Calculated properties

Formula & Symmetry & System & Functional & Remark & Result \\
\hline
Al2Y & #191 & under biaxial strain of +2% in the (0001) plane & PBEsol & doubtful & strain energy 7.656 meV per atom \\
B2NAs & #115 & ε_[001] = +1.6%, uniaxial & GFN1-xTB (tight binding) & - & strain energy 2.611 meV per atom; σ (uniaxial, tension positive) 5.506 GPa \\
MgPb2Se3 & P-3m1 & +2.4% biaxial strain in the (0001) plane & PET-OMat-S (machine-learned potential) & - & strain energy 6.634 meV per atom; average of the two in-plane principal stresses (tension taken as positive) 1.600 GPa \\
Y3MgN & #221 & under biaxial strain of +3% in the (001) plane & PET-OMAD-S (machine-learned potential) & - & strain energy 16.29 meV per atom; average of the two in-plane principal stresses (tension taken as positive) 3.720 GPa \\
AgPdSc & #63 & sheared by +3% between the [010] and [100] axes & PET-MAD-S 1.6 (machine-learned potential) & - & strain energy 2.754 meV per atom; τ 1.643 GPa \\
wurtzite ZnSe & P63mc & -4.5% biaxial strain in the (10-10) plane, other dimensions held & Stillinger-Weber (force field) & - & strain energy 50.38 meV per atom; average of the two in-plane principal stresses (tension taken as positive) -9.900 GPa \\
GeBiTe2Se & #5 & under biaxial strain of +1% in the (001) plane & BEEF-vdW & - & strain energy 1.315 meV per atom; average of the two in-plane principal stresses (tension taken as positive) 0.592 GPa \\
SnSr4Te5 & #139 & ε_[001] = +1.5%, uniaxial & MACE-MPA-0 (machine-learned potential) & - & strain energy 2.034 meV per atom; σ (uniaxial, tension positive) 1.145 GPa \\
AgNa2Cl3 & #71 & biaxially strained by +2% in the (001) plane, cell otherwise fixed & PBEsol & - & strain energy 3.781 meV per atom; average of the two in-plane principal stresses (tension taken as positive) 1.356 GPa \\
GaTiSi & #63 & under biaxial strain of -2.4% in the (001) plane & SevenNet-0 (machine-learned potential) & - & strain energy 6.702 meV per atom; average of the two in-plane principal stresses (tension taken as positive) -2.980 GPa \\
AlSiTe3 & C2/m & +1.5% biaxial strain in the (001) plane & r2SCAN+rVV10 & - & strain energy 5.079 meV per atom; average of the two in-plane principal stresses (tension taken as positive) 1.796 GPa \\
A15 AuTa3 & #223 & +1% [001] uniaxial strain, lateral dimensions fixed & MACE-MPA-0 (machine-learned potential) & - & strain energy 1.490 meV per atom; σ (uniaxial, tension positive) 2.738 GPa \\
Cu2HgTiSSe3 & Cm & +4.5% shear strain between [001] and [010] & r2SCAN+SOC & - & strain energy 2.416 meV per atom; τ 0.768 GPa \\
AcAgOSe & P4/nmm & +1% biaxial strain in the (110) plane & r2SCAN+D3(BJ) & - & strain energy 1.583 meV per atom; average of the two in-plane principal stresses (tension taken as positive) 1.190 GPa \\
ordered Ba0.25Sr0.5Ca0.25Te & #10 & under biaxial strain of -0.5% in the (100) plane & PET-OMAD-S+D3(BJ) (machine-learned potential) & - & strain energy 0.304 meV per atom; average of the two in-plane principal stresses (tension taken as positive) -0.283 GPa \\
ordered In0.25Ga0.5Al0.25Sb & #82 & ε_[110] = +2%, uniaxial & r2SCAN & - & strain energy 2.937 meV per atom; σ (uniaxial, tension positive) 1.526 GPa \\
CsBrF2 & #58 & under biaxial strain of +0.5% in the (010) plane & PBEsol & - & strain energy 0.065 meV per atom; average of the two in-plane principal stresses (tension taken as positive) 0.077 GPa \\
NbAs & I41md & +2.4% biaxial strain in the (100) plane & BLYP & - & strain energy 13.47 meV per atom; average of the two in-plane principal stresses (tension taken as positive) 4.752 GPa \\
GaTi2Ge3 & #38 & under biaxial strain of +0.8% in the (001) plane & HSEsol & - & strain energy 2.000 meV per atom; average of the two in-plane principal stresses (tension taken as positive) 2.534 GPa \\
ZnMg6O7 & #139 & biaxially strained by +2.4% in the (110) plane, cell otherwise fixed & rigid-ion Morse (force field) & - & strain energy 12.42 meV per atom; average of the two in-plane principal stresses (tension taken as positive) 8.125 GPa \\
ZrO2 & #29 & biaxially strained by +1% in the (010) plane, cell otherwise fixed & PBEsol & - & strain energy 3.256 meV per atom; average of the two in-plane principal stresses (tension taken as positive) 4.516 GPa \\
ordered Mg0.6Zn0.4Se & #119 & ε_[110] = +1%, uniaxial & PBEsol & - & strain energy 0.244 meV per atom; σ (uniaxial, tension positive) 0.324 GPa \\
BaSrMg4Ag6 & P6/mmm & +3% biaxial strain in the (10-10) plane & r2SCAN & doubtful & strain energy 11.87 meV per atom \\
ordered Sn0.0625Ge0.75Si0.1875 & #156 & under biaxial strain of +3% in the (0001) plane & PBEsol & - & strain energy 20.01 meV per atom; average of the two in-plane principal stresses (tension taken as positive) 4.356 GPa \\
pyrochlore-type Sc2Si2O7 & - & biaxially strained by -3% in the (111) plane, cell otherwise fixed & MACE-MPA-0 (machine-learned potential) & - & strain energy 31.71 meV per atom; average of the two in-plane principal stresses (tension taken as positive) -19.50 GPa \\
Sn2SeS3 & R-3m & +2.4% biaxial strain in the (0001) plane, other dimensions held & PBEsol & - & strain energy 7.841 meV per atom; average of the two in-plane principal stresses (tension taken as positive) 2.078 GPa \\
Ge3Ga3Sb3SeS2 & P31m & -1% uniaxial strain along [11-20] & r2SCAN+D3(BJ) & - & strain energy 0.692 meV per atom; σ (uniaxial, tension positive) -0.845 GPa \\
ordered Mg0.2Cd0.4Hg0.4Te & #160 & biaxially strained by +2% in the (0001) plane, cell otherwise fixed & PET-OMat-S+D3(BJ) (machine-learned potential) & - & strain energy 7.540 meV per atom; average of the two in-plane principal stresses (tension taken as positive) 1.665 GPa \\
MoO3 & #173 & under biaxial strain of -2.4% in the (10-10) plane & PET-OMat-S (machine-learned potential) & - & strain energy 7.645 meV per atom; average of the two in-plane principal stresses (tension taken as positive) -4.287 GPa \\
ordered Sn0.125Si0.875 & #160 & under biaxial strain of -1% in the (0001) plane & PBEsol & - & strain energy 2.473 meV per atom; average of the two in-plane principal stresses (tension taken as positive) -1.851 GPa \\
Ti2Ge5C7 & #160 & biaxially strained by +2.4% in the (0001) plane, cell otherwise fixed & PET-OMat-S (machine-learned potential) & - & strain energy 17.45 meV per atom; average of the two in-plane principal stresses (tension taken as positive) 8.657 GPa \\
V3C2N & #71 & biaxially strained by +1.5% in the (001) plane, cell otherwise fixed & GFN1-xTB (tight binding) & - & strain energy 7.272 meV per atom; average of the two in-plane principal stresses (tension taken as positive) 6.651 GPa \\